Calculated properties

Within TASK on r²SCAN geometries, α-Ga2O3:Si (R-3c) with 1.56% of Ga replaced by Si (6.5 × 10^20 cm^-3) (neutral dopants on a regular lattice, r2SCAN cell of the dopant-free crystal, SOC off) (remark: the same calculation in HSE06 missed its lab check) is found to have a calculated host band gap change from the same number of free electrons alone (jellium countercharge, no dopant atoms) of -0.018 eV, an electron optical mass in the jellium-doped pure host at equal carrier density of 0.387 m_0 and a bare free-carrier plasmon energy of the impurity-free host with the same number of added electrons in jellium of 1.52 eV. Within HSE06 on r²SCAN geometries, the P-4m2 phase of InAlP2 with zinc substituted for 6.25% of its aluminum atoms (6.8×10²⁰ dopants per cm³) (ordered alloy, neutral dopants in a periodic supercell, undoped r2SCAN lattice parameters, without SOC) (remark: this method missed its lab check) is found to have a calculated energy gap change of the dopant-free host with an equal number of holes in a homogeneous neutralizing background of -0.005 eV, a hole optical mass in the jellium-doped pure host at equal carrier density of 0.621 m_0 and an unscreened plasma energy of the pristine host with as many holes and a uniform compensating background charge of 1.23 eV. InAlP2 (P-4m2) with Cd on 3.12% of the Al sites (3.4×10²⁰ cm⁻³) (ordered alloy, periodic array of neutral dopants, at the undoped r2SCAN lattice, no spin-orbit coupling) was studied in LAK on r²SCAN geometries (remark: the same calculation in HSE06 missed its lab check), where its calculated energy gap change of the dopant-free host with an equal number of holes in a homogeneous neutralizing background equals 0.012 eV, its hole optical mass in the jellium-doped pure host at equal carrier density equals 0.637 m_0 and its unscreened plasma energy of the pristine host with as many holes and a uniform compensating background charge equals 0.858 eV. GaP (space group F-43m) doped with 7.7×10²⁰ cm⁻³ Te occupying 3.12% of the P sublattice (neutral dopants on a regular lattice, r2SCAN cell of the dopant-free crystal, SOC off) was studied in LAK on r²SCAN geometries (remark: the same calculation in HSE06 missed its lab check), where its calculated host band gap change from the same number of free electrons alone (jellium countercharge, no dopant atoms) equals 0.000 eV. Within LAK on r²SCAN geometries, SiGe (F-43m) with Be on 3.12% of the Ge sites (7.3×10²⁰ cm⁻³) (ordered alloy, periodic array of neutral dopants, at the undoped r2SCAN lattice, no spin-orbit coupling) (remark: the same calculation in HSE06 missed its lab check) is found to have a calculated energy gap change of the dopant-free host with an equal number of holes in a homogeneous neutralizing background of 0.030 eV, a hole optical mass in the jellium-doped pure host at equal carrier density of 0.365 m_0 and an unscreened plasma energy of the pristine host with as many holes and a uniform compensating background charge of 2.35 eV.